Simulation summary

## monoclinic Ga2RhLa8 (C2/m)
r2SCAN results
maximum ρλ over the transport axes: 30.7 ×10⁻¹⁶ Ω m²

## orthorhombic BeHBr (Cmc21)
r²SCAN+rVV10 shifted to the HSE06 gap results
energy at which direct absorption first reaches 1 per micrometre: 6.22 eV
theoretical absorption onset relative to the band gap: 0.19 eV
energy at which direct absorption first reaches 10 per micrometre: 6.86 eV
direct contribution to the absorption coefficient at 589 nm: 0.00 per μm
photovoltaic efficiency limit of a 0.5 μm film from direct optical transitions: 0.0 %

## tetragonal HgTi (P4/mmm)
r2SCAN results
occupation n_3d per Ti atom: 3.1
titanium 3d band centre (filled states only, Fermi level at zero): -1.37 eV
occupation n_5d per Hg atom: 9.9
mercury 5d band centre (filled states only, Fermi level at zero): -7.88 eV

## orthorhombic RhMo3Ta4 (Pmmm)
r2SCAN results
imaginary part of the dielectric constant due to interband transitions at 3 eV: 18
imaginary part of the dielectric constant due to interband transitions at 5 eV: 16